First-principles data

Within PBEsol ΔSCF on r²SCAN+rVV10 geometries, a surface Si atom (bonded to Cl and Si, and to 2 F of the adsorbate; 0.1 Å above the adsorbate-free surface's top heavy atom) beside reacted ClF3 (split into Cl (on Si) and 3 × F (on Si)) on Cl-terminated Si(100)-(2×1) (one Cl per dimer atom) (0.85 nm⁻² coverage) (remark: other products may be lower) is found to have a BE(Si 2p3/2) relative to E_vac of the surface prior to adsorption (single-line experimental calibration) of 107.95 eV and a ΔE_B(Si 2p3/2) relative to the substrate line of 2.94 eV.
A surface Si atom (bonded to 3 O, and to F of the adsorbate; 1.5 Å below the adsorbate-free surface's top heavy atom) beside reacted HfF4 (split into F2Hf (on O) and 2 × F (on Si)) on dried amorphous SiO2 substrate with exposed, strained silicon sites and 1.4 × 10¹⁴ free OH groups per cm² (0.69 nm⁻² coverage) was studied in PBEsol ΔSCF on r²SCAN+rVV10 geometries (remark: its lab check passed, but had no case like this; one small patch, and a learned potential made the glass; the surface is metastable, as it has a lower form; other products may be lower), where its BE(Si 2p3/2) relative to E_vac of the surface prior to adsorption (single-line experimental calibration) equals 109.17 eV and its ΔE_B(Si 2p3/2) relative to the substrate line equals 0.60 eV.